Calculated properties

Formula	Case	Theory	Remark	Result
bare Ru(0001)	bis(cyclopentadienyl)cobalt adsorbed on a full inhibitor layer of acetylacetone (enol) (bound by Hacac → C5H7O2* + ½ H2; 2.5 per nm²), 1.57 nm² cell, gas at 10 Pa	transition-state theory on r²SCAN+rVV10	not checked against measurements; with estimated vibrations	log₁₀ of the equilibrium fractional surface coverage of the undissociated molecule at 250 °C, reactions excluded -4.8
bare TiN(100)	tricarbonyl(trimethylenemethane)ruthenium adsorbed on a full inhibitor layer of butylsilane (bound by SiH3(nBu) → SiC4H11* + ½ H2; 5.6 per nm²), less one molecule per cell,, 1.78 nm² cell, gas at 10 Pa	transition-state theory on optB88-vdW//r²SCAN+rVV10	not checked against measurements; with estimated vibrations	log₁₀ of the equilibrium fractional surface coverage of the undissociated molecule at 250 °C, reactions excluded -7.6
amorphous WO3 slab with a surface OH density of 4.1 per nm², modeling the native oxide on tungsten	MoCl5 adsorbed on a full inhibitor layer of ethanol (bound by EtOH + OH* → C2H5O* + H2O; 3.4 per nm²), less one molecule per cell,, 1.46 nm² slab cell, gas phase at 10 Pa	transition-state theory on r²SCAN+rVV10	not checked against measurements; one patch of a glass that a learned potential made; with estimated vibrations	log₁₀ of the equilibrium fractional surface coverage of the undissociated molecule at 400 °C, reactions excluded -6.2
native oxide of molybdenum, modeled as amorphous MoO3 with 4.1 OH per nm²	bis(ethylcyclopentadienyl)ruthenium adsorbed on a full inhibitor layer of bis(dimethylamino)dimethylsilane (bound by SiMe2(NMe2)2 + H* → SiC4H12N* + C2H7N; 2.0 per nm²), less one molecule per cell,, 1.46 nm² slab cell, gas phase at 10 Pa	transition-state theory on optB88-vdW//r²SCAN+rVV10	not checked against measurements; one patch of a glass that a learned potential made; the adsorbed precursor is ionized, so this holds only at about one per cell; with estimated vibrations	log₁₀ of the equilibrium fractional surface coverage of the undissociated molecule at 250 °C, reactions excluded -2.6